Simulation summary

[HSE06] monoclinic HfO₂, W at the Hf position next to an O interstitial, charge +1, spin 1/2, about C1 symmetry, nucleus: Hf with 8 O at 2.02 to 2.48 Å, 2.17 Å from the atom with the most spin (remark: this charge is never the stable one; the isotropic part lacks core polarization): principal ¹⁷⁷Hf hyperfine value (smallest in size) = -19.6 MHz, principal ¹⁷⁷Hf hyperfine value (middle in size) = -20.6 MHz, principal ¹⁷⁷Hf hyperfine value (largest in size) = -22.2 MHz
[HSE06] HfZrO4 (Pc), Al on Zr's site next to C on O's site, polar orthorhombic phase, Hf and Zr in alternate (001) planes, charge 0, spin 1/2, on the O site with 1 Hf and 2 Zr at a mean 2.11 Å, about C1 symmetry, nucleus: Hf with 7 O at 2.09 to 2.24 Å, 3.11 Å from the atom with the most spin (remark: the isotropic part lacks core polarization): principal ¹⁷⁷Hf hyperfine value (smallest in size) = 20.0 MHz, principal ¹⁷⁷Hf hyperfine value (middle in size) = 20.2 MHz, principal ¹⁷⁷Hf hyperfine value (largest in size) = 23.9 MHz